When CoCuSnBi in P3m1 is calculated with PET-OMat-S (machine-learned potential), the formation energy per atom is 0.08 eV atom⁻¹. When 4H-silicon carbide (ε_biax = -1% in the (0001) plane) is calculated with PBEsol, the cell parameter a is 3.049 Å, the unit cell dimension c is 10.10 Å, the ρ_calc is 3.275 g/cm³, the mean NN distance is 1.872 Å, the minimum first-shell distance around Si is 1.871 Å and the longest Si bond length in the first coordination shell is 1.893 Å. Measurements on unstrained SiC (4-layer polytype, P63mc) find a density of 3.18 g/cm³ (ceramic, sintered, mixed 4H/6H, powder with 0.38 wt% O). Measurements on unstrained SiC (4H, P63mc) find a = 3.081, c = 10.085 Å.